Computed values

Formula	Symmetry	System	Functional	Result
orthorhombic TiW2O6	Pbcn, orthorhombic	-	r2SCAN+U	maximum atomic magnetic moment μ_max 0.87 Bohr magnetons; net magnetization 0.00 T; FM stabilisation energy against the most favourable competing order -60 meV per magnetic atom
orthorhombic PbFe2O4	Ama2, orthorhombic	transition: Néel	HSE06 fit to orders, Monte Carlo	T_N (HSE06, fit to magnetic configurations) 727 K
cubic Li6ScMg6AlP8	F-43m, cubic	-	r2SCANh	volume per atom 19.1 Å³ per atom
triclinic BaZnSb2O5	P-1, triclinic	-	the learned potential PET-MAD, at its own relaxed structure and not DFT's	V_0 (MLIP-relaxed structure) 19.35 Å³ per atom; ML-potential energy of formation for structures optimised with the same potential -1.847 eV per atom; ΔE_MLIP vs. competing phases (all phases MLIP-relaxed) 59 meV per atom
Ba2MnTaO6	I4/mmm	-	r2SCAN+U	volume per atom 13.5 Å³ per atom
hexagonal Mn8AsSe7	P-6m2, hexagonal	-	DFT (PBEsol)	magnetic moment 0.00 μB/atom
Ba2CaMnSe4	P21/m	-	r2SCAN meta-GGA	magnetic moment 0.00 μB/atom
orthorhombic ScFe4Si2	Pnnm, orthorhombic	(121) face	r2SCAN meta-GGA	vacuum work function 4.24 eV
tetragonal Zr6MnRu3Al2O2	P4mm, tetragonal	-	r2SCAN meta-GGA	crystal density 7.50 g/cm³; energy above the convex hull of competing phases 142 meV per atom; crystal binding energy relative to isolated atoms 6.09 eV per atom; density of states at the Fermi level 0.34 per eV per atom
trigonal PdAs2O6	P-31m, trigonal	(10-10) face	r2SCAN meta-GGA	surface formation energy 1.22 J/m²
Mn2VO6	P21/c	-	r2SCAN+U	maximum atomic magnetic moment μ_max 2.62 Bohr magnetons; net magnetization 0.00 T; FM stabilisation energy against the most favourable competing order -7 meV per magnetic atom
orthorhombic Y3AlN4	Cmcm, orthorhombic	-	r2SCAN meta-GGA	calculated minimum direct band gap 1.29 eV
monoclinic MnFe3F10	C2/m, monoclinic	-	r2SCAN+U	volume per atom 13.1 Å³ per atom
cubic Fe9Rh4Pd3	Pm-3m, cubic	-	r2SCAN meta-GGA	volume per atom 13.4 Å³ per atom
orthorhombic V7Tc7Ni3Al4B14	Amm2, orthorhombic	(111) face, without spin polarization	r2SCAN meta-GGA	surface formation energy 2.42 J/m²
hexagonal La2YCuO5	P-6m2, hexagonal	-	r2SCAN meta-GGA	crystal density 5.43 g/cm³; energy above the convex hull of competing phases 31 meV per atom; crystal binding energy relative to isolated atoms 6.53 eV per atom